| formula | case | functional | remark | initial-state ΔBE(O 1s) vs. the O mean in the defect-free film [eV] | initial-state chemical shift of the O 1s XPS binding energy from the same atom's defect-free value [eV] |
|---|---|---|---|---|---|
| a-InGaZnO<sub>4</sub> at a low density of 4.75 g/cm³ | O atom (bonded to 3 In and 1 Zn; to 2 In and 1 Zn without the defect; 3.09 Å from the defect) at interstitial H (charge -1; as H on metal; nearest metals In at 1.8 Å, Ga at 2.8 Å, In at 3.1 Å, In at 3.1 Å and Zn at 3.2 Å) | r2SCAN | not checked against measurements; a learned potential made the glass; usually not the lowest form at this charge; without the cell's charged background, about 0.2 eV higher per unit of positive charge; with the core hole its sign may differ | 0.30 | 0.20 |